Within optB88-vdW//rev-vdW-DF2, the reaction Co(CO)3(NO)* → Co(CO)3* + NO* on Co/Si-terminated CoSi(100) precovered with 2.6 N(CH3)2 per nm² (1.17 nm² cell) (remark: the same calculation in rev-vdW-DF2 missed its lab check on clean surfaces' barriers; a pose with a barely broken bond is lower; an adsorbed state may be short-lived; it may split as it lands; the layer rearranges into a higher form than its reference, and a lower one may exist; no saddle, as the path falls straight to the products; the top lies below the separated reactants or products) is found to have an energy of the highest point on the proposed path relative to the adsorbed reactant of -0.02 eV.